Simulation summary

cubic molybdenum [No. 229], solute element Co at the (110)-oriented free surface, unreconstructed vicinal (5 4 -1) surface, steps along [1-11], terrace width 11.5 Å, one Co per 8.1 Å of step length, Co substituting for a surface-layer Mo atom in the middle of the terrace | PBEsol | magnetic moment of Co: 0.9 μB
cubic titanium nitride [No. 225], Co diffusing by the vacancy mechanism, substitutional on the N site, paired with V_N | r2SCAN | magnetic moment of Co (in the lowest state): 0.0 μB | relaxation volume (in the lowest state): 7.9 Å³ | shortest Co-Ti distance (in the lowest state): 2.21 Å
Mo2C [Pbcn], Co migration by the vacancy mechanism, on Mo's site, paired with a vacancy of Mo, axes a < c < b | optB86b-vdW on r2SCAN geometries | magnetic moment of Co (in the lowest state): 0.0 μB
hexagonal osmium [No. 194], Co on a lattice site (Co<sub>Os</sub>) | RPBE on r2SCAN geometries | magnetic moment of Co: 0.0 μB
V2N [P-31m], Co migration by the vacancy mechanism, on V's site, paired with a vacancy of V | RPBE on r2SCAN geometries | magnetic moment of Co (in the lowest state): 0.0 μB
Zr [P63/mmc], Co migration by the vacancy mechanism, on Zr's site, paired with a vacancy of Zr | r2SCAN | magnetic moment of Co (at the transition state): 1.69 μB | relaxation volume (at the transition state): -19.8 Å³ | shortest Co-Zr distance (at the transition state): 2.74 Å
trigonal tantalum hemicarbide [No. 164], Co diffusing by the vacancy mechanism, substitutional on the Ta site, paired with V_Ta | optB86b-vdW on r2SCAN geometries | magnetic moment of Co (in the lowest state): 0.0 μB